Simulation summary

r2SCAN+rVV10 shifted to the HSE06 gap run on Rb3Y2PuTe6 [C2/m] finished: refractive index at 589 nm for light polarized nearly perpendicular to the ab plane = 2.37, refractive index for 589 nm light polarised at an angle of 32° to the b-axis = 2.62, refractive index at 589 nm for light polarized at 32° to a = 2.63
r²SCAN run on O8 Sn1 Zr3 [P-43m, cubic] finished: 4d-projected electron count per Zr site in the occupied bands = 1.7, zirconium 4d band centre (filled states only, valence band top at zero) = -2.99 eV, 5s-projected electron count per Sn site in the occupied bands = 0.6, tin 5s band centre (filled states only, valence band top at zero) = -5.93 eV, 5p-projected electron count per Sn site in the occupied bands = 0.9, tin 5p band centre (filled states only, valence band top at zero) = -3.71 eV
r2SCAN+U run on Cr1 In1 Mg1 O4 [P4_122, tetragonal] finished: linear pressure coefficient of E_g = 10.7 meV/GPa, theoretical change in band gap per unit volumetric strain = -1.89 eV, theoretical slope of the minimum direct gap vs. ln(V/V_0) = -1.89 eV, logarithmic derivative of the magnetic moment with respect to volume = 0.14, K = 177 GPa
r²SCAN run on C6 Cs2 K1 N6 Rh1 [P2_1/c, monoclinic] finished: average Bader charge of Cs = 0.91 e, average Bader charge of K = 0.89 e, average Bader charge of Rh = 0.99 e, average Bader charge of C = 0.86 e, average Bader charge of N = -1.47 e
r²SCAN run on Co2 Ti3 W1 [P4/mmm, tetragonal] finished: magnetic moment on the cobalt atom = 1.34 μB
r2SCAN+rVV10 run on C9H7I2Mo [P-1, triclinic] finished: VB1–VB2 splitting = 0.54 eV
r²SCAN run on Ce3Pb5Sn2 [Cmmm] finished: magnitude of the Ce spin magnetic moment with spin-orbit coupling = 1.02 μB, total spin magnetic moment with spin-orbit coupling = 1.15 μB per formula unit
r²SCAN run on Fe2 Ni2 Pd3 [C2/m, monoclinic] finished: average Bader charge of Fe = 0.68 e, average Bader charge of Ni = 0.02 e, average Bader charge of Pd = -0.47 e
r²SCAN run on Hf1 Rh1 Ti1 [P4/mmm, tetragonal] finished: 5d-projected electron count per Hf site in the occupied bands = 3.1, Hf 5d-band center vs. E_F (occupied states) = -2.08 eV, 3d-projected electron count per Ti site in the occupied bands = 2.8, Ti 3d-band center vs. E_F (occupied states) = -1.61 eV, 4d-projected electron count per Rh site in the occupied bands = 8.3, Rh 4d-band center vs. E_F (occupied states) = -3.32 eV
r2SCAN+U run on Br6 Cs1 Ga1 Np1 [P312, trigonal] finished: cell volume per atom = 44 A^3/atom
r²SCAN run on Al1 Fe6 Si5 [Immm, orthorhombic] finished: ε″ (interband, 3 eV) = 15, ε″ (interband, 5 eV) = 7.1
r²SCAN run on Ba2 F8 Ga1 [P-1, triclinic] finished: single-crystal elastic constant C45 = 8.3 GPa, single-crystal elastic constant C46 = 0.8 GPa, single-crystal elastic constant C56 = -9.0 GPa
r2SCAN+rVV10 run on NiMnSe4 [P2/m] finished: average Bader volume per Ni atom = 10.3 Å³, average Bader volume per Mn atom = 10.0 Å³, average Bader volume per Se atom = 25.4 Å³
r²SCAN run on Au2 Pd1 Pt1 Sr8 [P2/m, monoclinic] finished: 4d-projected electron count per Pd site in the occupied bands = 9.8, Pd 4d-band center vs. E_F (occupied states) = -2.80 eV, 5d-projected electron count per Pt site in the occupied bands = 9.6, Pt 5d-band center vs. E_F (occupied states) = -2.92 eV, 5d-projected electron count per Au site in the occupied bands = 9.9, Au 5d-band center vs. E_F (occupied states) = -4.83 eV
r²SCAN run on NbNi14Sn [P4/mmm] finished: bandgap calculated with spin–orbit coupling (SOC) = 0.00 eV
r²SCAN run on CsTbP4O12 [P21] finished: single-crystal elastic constant C46 = 4.7 GPa
r2SCAN+rVV10 run on YPaSe4 [C2/m] finished: 4d-projected electron count per Y site in the occupied bands = 1.7, 6d-projected electron count per Pa site in the occupied bands = 2.7, 5f-projected electron count per Pa site in the occupied bands = 1.6, protactinium 5f band centre (filled states only, valence band top at zero) = -1.29 eV, 4p-projected electron count per Se site in the occupied bands = 4.4, selenium 4p band centre (filled states only, valence band top at zero) = -1.92 eV
r²SCAN run on As4 Ni1 Ru3 [Pm, monoclinic] (remark: metallic, and in good metals electrons carry most of the heat) finished: B/G = 2.19, longitudinal speed of sound = 5.57 km/s, transverse speed of sound = 2.97 km/s, mean acoustic wave velocity = 3.31 km/s, Debye temperature = 400 K, minimal lattice thermal conductivity (k_min) = 1.1 W/m-K
r2SCAN+rVV10 run on Cs2 S3 Ti1 [Cmcm, orthorhombic] finished: effective hole mass along the crystallographic c axis = 0.31 m0, b-axis hole effective mass = 8.2 m0
r2SCAN+rVV10 run on Cs2SCl6 [Fm-3m] finished: cell volume per atom = 29 A^3/atom
r2SCAN+U+rVV10 run on Ag2 Cl6 Mo1 Tl1 [R-3, rhombohedral] finished: net magnetization = 0.0 μ_B/atom
r²SCAN run on Pd3Au8 [C2/m] (remark: metallic, and in good metals electrons carry most of the heat) finished: B/G = 4.58, longitudinal speed of sound = 3.51 km/s, transverse speed of sound = 1.44 km/s, mean acoustic wave velocity = 1.63 km/s, Debye temperature = 190 K, minimal lattice thermal conductivity (k_min) = 0.54 W/m-K
r2SCAN+U+rVV10 shifted to the HSE06 gap run on K2InVBr6 [P-1] finished: theoretical offset of the absorption onset above the band gap = 0.02 eV, threshold energy for direct absorption of 10 per micrometer = 1.25 eV, direct-transition absorption coefficient α(589 nm) = 0.44 per μm, theoretical maximum power conversion efficiency of a 0.5 μm thick solar cell from direct absorption = 28.2 %
r2SCAN + SOC run on K2 N2 O5 S1 [Pnma, orthorhombic] finished: spin-splitting energy ΔE (VB) = 0.00 meV, spin-splitting coefficient α_VB = 0.00 eV Å, spin-splitting energy ΔE (CB) = 0.00 meV, linear spin-splitting coefficient of the conduction band = 0.00 eV Å